First-principles data

1. Sr2MgWO6 (strontium magnesium tungstate) in I4/m, at 10 GPa: DFT (PBE) volume change -6.381 %
2. Sr6CN2Te in P4/mmm, at 6 GPa: DFT (PBEsol) volume change -9.646 %
3. NdFeNi4 in P-6m2, at 12 GPa: DFT (PBEsol) volume change -6.872 %
4. Ga2NCl in P-6m2, at 8 GPa: rev-vdW-DF2 volume change -18.31 %
5. LaTaTe in P4/nmm, at 2 GPa: DFT (PBE) volume change -3.769 %
6. D023 hafnium trialuminide in I4/mmm, at 2.5 GPa: r2SCAN meta-GGA volume change -2.053 %
7. TeMoO6 in P4/mmm, at 3 GPa: DFT (PBEsol) volume change -1.520 %
8. SnSi5C6 in P3m1, at 3 GPa: DFT (PBEsol) volume change -1.434 %
9. stannite Cu2CdSiTe4, at 8 GPa: DFT (PBEsol) volume change -10.28 %
10. ordered Sc0.5Ga0.5N in P4/mmm, at 6 GPa: DFT (PBE) volume change -2.944 %
11. MgSnSSe in P-6m2, at 6 GPa: rev-vdW-DF2 volume change -17.44 %
12. InLiO in P4222, at 6 GPa: DFT (PBE) volume change -9.802 %
13. GaAlBN3 in P3m1, at 1.5 GPa: DFT (PBE) volume change -0.702 %
14. MoReP2Cl2 in P-6m2, at 3 GPa: PBE+D3(BJ) volume change -4.090 %
15. IrCoGe in P63/mmc, at 12 GPa: DFT (PBEsol) volume change -4.058 %
16. CrFeCuIn in P4mm, at 8 GPa: DFT (PBEsol) (remark: not the ground state) volume change -5.654 %